SrGeF [R-3m, no. 166], +2.25% shear strain between [1-100] and [11-20] by DSH → calculated bandgap energy 1.2 eV
BaZn2 [Imma, no. 74] by MACE-MPA-0 (machine-learned potential) → Voigt–Reuss–Hill shear modulus 10.50 GPa, isotropic Young's modulus in the Voigt–Reuss–Hill (VRH) scheme 27.95 GPa, ν (Hill average) 0.331, v_L (polycrystal) 2.737 km/s, transverse acoustic velocity v_T in polycrystalline form 1.375 km/s, Debye temperature from elastic constants 153.6 K
Mg2Pt2ZnIn [P-4m2, no. 115], at 8 GPa by HSE06 → DOS within ~0.2 eV of E_F 0.316 states/eV per atom
neptunium nitride [Fm-3m, no. 225] by WC → DOS within ~0.2 eV of E_F 1.955 states/eV per atom, mean Fermi velocity ⟨v_F⟩ 1.695 10⁵ m/s, spin polarisation near the Fermi level 69.84 %, largest single-site spin moment (m_max) 2.613 μB [experiment: ordered moment 1.4 μB (for Np)]
β1-trinickel silicide, +2% biaxial strain in the (110) plane by MS-PBEl → DOS within ~0.2 eV of E_F 0.572 states/eV per atom, mean Fermi velocity ⟨v_F⟩ 1.602 10⁵ m/s, strain-induced change in total energy 11.76 meV atom⁻¹, average in-plane stress (σ_xx + σ_yy)/2 (tensile > 0) 8.812 GPa
ordered Rb1.5K0.5ZnPb [Pm, no. 6] by PBEsol → bulk modulus B 13 GPa
AgCu3Al3 [I4mm, no. 107] by HSE06 → DOS within ~0.2 eV of E_F 0.138 states/eV per atom
ordered Sr0.8Ca0.2S [I4/mmm, no. 139] by WC → bulk modulus B 56 GPa
Mn3Pd5 [P4/mmm, no. 123], spins alternating (110) planes by BEEF-vdW (remark: doubtful: it includes the strain energy of another functional's geometry) → energy difference ΔE with respect to the ferromagnetically initialised state -185.6 meV per Mn atom
SnTi3S8 [R-3m, no. 166] by GFN1-xTB (tight binding) (remark: doubtful: it relaxed to a cell whose proportions differ from the given one's by over 8%) → DOS within ~0.4 eV of E_F 0.592 states/eV per atom
CrFePt6 [P4/mmm, no. 123], +1.6% biaxial strain in the (110) plane by vdW-DF-cx → total magnetic moment per atom 0.9 μB per atom
MgCd3Te4 [I-42m], +1.5% biaxial strain in the (110) plane by r²SCAN → hole conductivity effective mass (directional harmonic mean) 0.286 m₀, strain-induced change in total energy 2.931 meV atom⁻¹, average in-plane stress (σ_xx + σ_yy)/2 (tensile > 0) 0.974 GPa